| formula | system | functional | remark | result |
|---|---|---|---|---|
| amorphous InGaZnO4 of low density (5.53 g/cm³) | In atom (bonded to 5 O; 3.98 Å from the defect) at an O vacancy holding one H (charge -1; as H on metal; the missing O was bonded to 1 In, 1 Ga and 2 Zn; nearest metals Zn at 1.9 Å, Ga at 1.9 Å, In at 2.3 Å, Zn at 2.4 Å and Ga at 3.5 Å) | DFT (r2SCAN) | such values missed their lab check, which had only other elements; a learned potential made the glass; it may ionize in a larger cell; metals trap two of the electrons, and in HSE06 such forms are almost never as stable as charge +1 | ¹¹⁵In quadrupolar coupling constant C_Q 137 MHz; EFG asymmetry parameter η 0.62 |
| (Er, H) co-doped rutile TiO<sub>2</sub> (1 Ti-site Er and 1 interstitial H in 8 f.u.) | lowest arrangement found, stress-free, space group P1, the ideal rutile cell's axes a ≤ b | DFT-LDA | the same calculation in r2SCAN+rVV10 missed its lab check; undoped rutile TiO2 comes out much too soft | soft-mode frequency along the a axis 181 cm⁻¹; wavenumber of the soft transverse optical phonon polarised along b 181 cm⁻¹; frequency of the c-polarised soft phonon 105 cm⁻¹; soft-mode fraction of the ionic dielectric constant along a 0.25; soft-mode fraction of the ionic dielectric constant along b 0.46; soft-mode fraction of the ionic dielectric constant along c 0.26 |